Simulation summary

compound & method & remark & result \\
\hline
amorphous C60B40 at 2.356 g/cm³ & r²SCAN+rVV10 & a learned potential made the glass; this method failed its lab check; its conductivities tend to be low & κ$_{AF}$(100 K) 0.463 W m⁻¹ K⁻¹; κ$_{AF}$(150 K) 0.842 W m⁻¹ K⁻¹; κ$_{AF}$(200 K) 1.21 W m⁻¹ K⁻¹; κ$_{AF}$(250 K) 1.52 W m⁻¹ K⁻¹; κ$_{AF}$(400 K) 2.14 W m⁻¹ K⁻¹; κ$_{AF}$(500 K) 2.36 W m⁻¹ K⁻¹ \\
melt-quenched amorphous Si$_{0.05}$C$_{0.95}$ (3.284 g/cm3) & r²SCAN+rVV10 & a learned potential made the glass; this method failed its lab check; its conductivities tend to be low & κ$_{AF}$(100 K) 0.427 W m⁻¹ K⁻¹; κ$_{AF}$(150 K) 0.851 W m⁻¹ K⁻¹; κ$_{AF}$(200 K) 1.30 W m⁻¹ K⁻¹; κ$_{AF}$(250 K) 1.73 W m⁻¹ K⁻¹; κ$_{AF}$(400 K) 2.68 W m⁻¹ K⁻¹; κ$_{AF}$(500 K) 3.07 W m⁻¹ K⁻¹ \\
melt-quenched amorphous Al$_{0.41}$Si$_{0.32}$Ba$_{0.27}$O$_{1.13}$N$_{0.26}$ & r²SCAN+rVV10 & a learned potential made the glass; this method failed its lab check; its conductivities tend to be low & κ$_{AF}$(600 K) 0.831 W m⁻¹ K⁻¹ \\
amorphous Si44Te56 & r²SCAN+rVV10 & a learned potential made the glass; this method failed its lab check; its conductivities tend to be low & κ$_{AF}$(100 K) 0.112 W m⁻¹ K⁻¹; κ$_{AF}$(150 K) 0.120 W m⁻¹ K⁻¹; κ$_{AF}$(200 K) 0.124 W m⁻¹ K⁻¹; κ$_{AF}$(250 K) 0.127 W m⁻¹ K⁻¹; κ$_{AF}$(400 K) 0.130 W m⁻¹ K⁻¹; κ$_{AF}$(500 K) 0.131 W m⁻¹ K⁻¹ \\
melt-quenched amorphous In$_{2}$O$_{3}$-SnO$_{2}$-GeO$_{2}$ (27.3 mol% GeO$_{2}$ and 24.2 mol% In$_{2}$O$_{3}$, balance SnO$_{2}$) & r²SCAN+rVV10 & a learned potential made the glass; this method failed its lab check; its conductivities tend to be low & κ$_{AF}$(600 K) 0.843 W m⁻¹ K⁻¹ \\
melt-quenched amorphous Ge$_{0.3}$Te$_{0.2}$Se$_{0.5}$ & r²SCAN+rVV10 & a learned potential made the glass; this method failed its lab check; its conductivities tend to be low & κ$_{AF}$(600 K) 0.142 W m⁻¹ K⁻¹ \\
amorphous Sb5Se95 & r²SCAN+rVV10 & a learned potential made the glass; this method failed its lab check; its conductivities tend to be low & κ$_{AF}$(600 K) 0.129 W m⁻¹ K⁻¹ \\
melt-quenched amorphous Si$_{64}$C$_{26}$O$_{10}$ (2.358 g/cm3) & r²SCAN+rVV10 & a learned potential made the glass; this method failed its lab check; its conductivities tend to be low & κ$_{AF}$(600 K) 0.842 W m⁻¹ K⁻¹ \\
amorphous Zr43Ta37Hf13Si7 oxide & r²SCAN+rVV10 & a learned potential made the glass; this method failed its lab check; its conductivities tend to be low & κ$_{AF}$(100 K) 0.397 W m⁻¹ K⁻¹; κ$_{AF}$(150 K) 0.550 W m⁻¹ K⁻¹; κ$_{AF}$(200 K) 0.663 W m⁻¹ K⁻¹; κ$_{AF}$(250 K) 0.745 W m⁻¹ K⁻¹; κ$_{AF}$(400 K) 0.882 W m⁻¹ K⁻¹; κ$_{AF}$(500 K) 0.926 W m⁻¹ K⁻¹ \\
melt-quenched amorphous Ta$_{2}$O$_{5}$-TiO$_{2}$-SiO$_{2}$ (27.9 mol% TiO$_{2}$ and 8.2 mol% SiO$_{2}$, balance Ta$_{2}$O$_{5}$) & r²SCAN+rVV10 & a learned potential made the glass; this method failed its lab check; its conductivities tend to be low & κ$_{AF}$(100 K) 0.365 W m⁻¹ K⁻¹; κ$_{AF}$(150 K) 0.491 W m⁻¹ K⁻¹; κ$_{AF}$(200 K) 0.581 W m⁻¹ K⁻¹; κ$_{AF}$(250 K) 0.648 W m⁻¹ K⁻¹; κ$_{AF}$(400 K) 0.765 W m⁻¹ K⁻¹; κ$_{AF}$(500 K) 0.805 W m⁻¹ K⁻¹ \\
amorphous Si69Ca31 oxide & r²SCAN+rVV10 & a learned potential made the glass; this method failed its lab check; its conductivities tend to be low & κ$_{AF}$(100 K) 0.432 W m⁻¹ K⁻¹; κ$_{AF}$(150 K) 0.585 W m⁻¹ K⁻¹; κ$_{AF}$(200 K) 0.688 W m⁻¹ K⁻¹; κ$_{AF}$(250 K) 0.761 W m⁻¹ K⁻¹; κ$_{AF}$(400 K) 0.887 W m⁻¹ K⁻¹; κ$_{AF}$(500 K) 0.932 W m⁻¹ K⁻¹ \\
melt-quenched amorphous Al$_{0.82}$Si$_{0.12}$Hf$_{0.06}$O$_{0.64}$N$_{0.64}$ & r²SCAN+rVV10 & a learned potential made the glass; this method failed its lab check; its conductivities tend to be low & κ$_{AF}$(600 K) 1.62 W m⁻¹ K⁻¹ \\
melt-quenched amorphous Ge$_{48}$Se$_{38}$Te$_{14}$ & r²SCAN+rVV10 & a learned potential made the glass; this method failed its lab check; its conductivities tend to be low & κ$_{AF}$(100 K) 0.167 W m⁻¹ K⁻¹; κ$_{AF}$(150 K) 0.178 W m⁻¹ K⁻¹; κ$_{AF}$(200 K) 0.182 W m⁻¹ K⁻¹; κ$_{AF}$(250 K) 0.184 W m⁻¹ K⁻¹; κ$_{AF}$(400 K) 0.187 W m⁻¹ K⁻¹; κ$_{AF}$(500 K) 0.188 W m⁻¹ K⁻¹ \\
melt-quenched amorphous Sb$_{59}$Se$_{35}$Sn$_{6}$ & r²SCAN+rVV10 & a learned potential made the glass; this method failed its lab check; its conductivities tend to be low & κ$_{AF}$(100 K) 0.162 W m⁻¹ K⁻¹; κ$_{AF}$(150 K) 0.170 W m⁻¹ K⁻¹; κ$_{AF}$(200 K) 0.173 W m⁻¹ K⁻¹; κ$_{AF}$(250 K) 0.175 W m⁻¹ K⁻¹; κ$_{AF}$(400 K) 0.176 W m⁻¹ K⁻¹; κ$_{AF}$(500 K) 0.177 W m⁻¹ K⁻¹ \\
melt-quenched amorphous Ta$_{2}$O$_{5}$-TiO$_{2}$-La$_{2}$O$_{3}$-Nb$_{2}$O$_{5}$ (38.7 mol% TiO$_{2}$, 12.1 mol% La$_{2}$O$_{3}$ and 8.9 mol% Nb$_{2}$O$_{5}$, balance Ta$_{2}$O$_{5}$) & r²SCAN+rVV10 & a learned potential made the glass; this method failed its lab check; its conductivities tend to be low & κ$_{AF}$(100 K) 0.379 W m⁻¹ K⁻¹; κ$_{AF}$(150 K) 0.514 W m⁻¹ K⁻¹; κ$_{AF}$(200 K) 0.612 W m⁻¹ K⁻¹; κ$_{AF}$(250 K) 0.684 W m⁻¹ K⁻¹; κ$_{AF}$(400 K) 0.804 W m⁻¹ K⁻¹; κ$_{AF}$(500 K) 0.844 W m⁻¹ K⁻¹ \\
melt-quenched amorphous In$_{2}$O$_{3}$-SnO$_{2}$-Al$_{2}$O$_{3}$ (30.5 mol% SnO$_{2}$ and 9.3 mol% Al$_{2}$O$_{3}$, balance In$_{2}$O$_{3}$) & r²SCAN+rVV10 & a learned potential made the glass; this method failed its lab check; its conductivities tend to be low & κ$_{AF}$(100 K) 0.433 W m⁻¹ K⁻¹; κ$_{AF}$(150 K) 0.570 W m⁻¹ K⁻¹; κ$_{AF}$(200 K) 0.665 W m⁻¹ K⁻¹; κ$_{AF}$(250 K) 0.731 W m⁻¹ K⁻¹; κ$_{AF}$(400 K) 0.832 W m⁻¹ K⁻¹; κ$_{AF}$(500 K) 0.862 W m⁻¹ K⁻¹ \\
melt-quenched amorphous As$_{32}$Se$_{31}$S$_{19}$Ge$_{18}$ & r²SCAN+rVV10 & a learned potential made the glass; this method failed its lab check; its conductivities tend to be low & κ$_{AF}$(600 K) 0.162 W m⁻¹ K⁻¹ \\
melt-quenched amorphous Si$_{0.66}$Al$_{0.26}$Ba$_{0.08}$O$_{1.01}$N$_{0.52}$ & r²SCAN+rVV10 & a learned potential made the glass; this method failed its lab check; its conductivities tend to be low & κ$_{AF}$(600 K) 1.18 W m⁻¹ K⁻¹ \\
melt-quenched amorphous BaO-doped ZrO$_{2}$ (19 mol% BaO) & r²SCAN+rVV10 & a learned potential made the glass; this method failed its lab check; its conductivities tend to be low & κ$_{AF}$(100 K) 0.412 W m⁻¹ K⁻¹; κ$_{AF}$(150 K) 0.571 W m⁻¹ K⁻¹; κ$_{AF}$(200 K) 0.683 W m⁻¹ K⁻¹; κ$_{AF}$(250 K) 0.760 W m⁻¹ K⁻¹; κ$_{AF}$(400 K) 0.878 W m⁻¹ K⁻¹; κ$_{AF}$(500 K) 0.913 W m⁻¹ K⁻¹ \\
melt-quenched amorphous ZrO$_{2}$-La$_{2}$O$_{3}$ (30.7 mol% La$_{2}$O$_{3}$, balance ZrO$_{2}$) & r²SCAN+rVV10 & a learned potential made the glass; this method failed its lab check; its conductivities tend to be low & κ$_{AF}$(600 K) 0.902 W m⁻¹ K⁻¹ \\
melt-quenched amorphous Si$_{0.75}$Zr$_{0.25}$O$_{0.63}$N$_{0.91}$ & r²SCAN+rVV10 & a learned potential made the glass; this method failed its lab check; its conductivities tend to be low & κ$_{AF}$(100 K) 0.412 W m⁻¹ K⁻¹; κ$_{AF}$(150 K) 0.614 W m⁻¹ K⁻¹; κ$_{AF}$(200 K) 0.764 W m⁻¹ K⁻¹; κ$_{AF}$(250 K) 0.877 W m⁻¹ K⁻¹; κ$_{AF}$(400 K) 1.08 W m⁻¹ K⁻¹; κ$_{AF}$(500 K) 1.15 W m⁻¹ K⁻¹ \\
melt-quenched amorphous Al$_{2}$O$_{3}$-HfO$_{2}$-SiO$_{2}$ (31.4 mol% SiO$_{2}$ and 25.8 mol% Al$_{2}$O$_{3}$, balance HfO$_{2}$) & r²SCAN+rVV10 & a learned potential made the glass; this method failed its lab check; its conductivities tend to be low & κ$_{AF}$(600 K) 0.970 W m⁻¹ K⁻¹ \\
amorphous Ta59Al18Zr18Si5 oxide & r²SCAN+rVV10 & a learned potential made the glass; this method failed its lab check; its conductivities tend to be low & κ$_{AF}$(100 K) 0.372 W m⁻¹ K⁻¹; κ$_{AF}$(150 K) 0.509 W m⁻¹ K⁻¹; κ$_{AF}$(200 K) 0.610 W m⁻¹ K⁻¹; κ$_{AF}$(250 K) 0.685 W m⁻¹ K⁻¹; κ$_{AF}$(400 K) 0.816 W m⁻¹ K⁻¹; κ$_{AF}$(500 K) 0.860 W m⁻¹ K⁻¹ \\
melt-quenched amorphous Ta$_{2}$O$_{5}$-BaO-GeO$_{2}$ (24.2 mol% BaO and 14.5 mol% GeO$_{2}$, balance Ta$_{2}$O$_{5}$) & r²SCAN+rVV10 & a learned potential made the glass; this method failed its lab check; its conductivities tend to be low & κ$_{AF}$(100 K) 0.332 W m⁻¹ K⁻¹; κ$_{AF}$(150 K) 0.433 W m⁻¹ K⁻¹; κ$_{AF}$(200 K) 0.506 W m⁻¹ K⁻¹; κ$_{AF}$(250 K) 0.560 W m⁻¹ K⁻¹; κ$_{AF}$(400 K) 0.654 W m⁻¹ K⁻¹; κ$_{AF}$(500 K) 0.685 W m⁻¹ K⁻¹ \\